| compound | symmetry | theory | remark | formation energy referenced to the P$\bar{6}$2m phases of Na$_3$Ba$_3$AsSb$_2$ and Na$_3$Sr$_3$AsSb$_2$ [meV atom⁻¹] |
|---|---|---|---|---|
| orthorhombic Na$_3$Ba$_2$SrAsSb$_2$ | Amm2, No. 38 | WC | doubtful: it includes the strain energy of another functional's geometry | 1.198 |